Computed values

compound	symmetry	theory	remark	hole mass (harmonic mean over directions) [m_e]
La2AlGaO6	C2/m	r²SCAN+D3(BJ)	doubtful	1.523